r2SCAN+rVV10 gives ZrNi4As2 [P42/mnm] (remark: the magnetic order is undecided) a maximum magnetic moment on an individual atom of 0.12 Bohr magnetons, a magnetic polarization J of 0.07 T, a modulus of the electron spin polarization P(EF) of 9 % and an E(lowest non-FM order) − E(FM) of 1 meV per magnetic atom.
r2SCAN+rVV10 gives Li₇Mg₅ [C2/m] a magnetic moment of 0.00 μ_B/atom.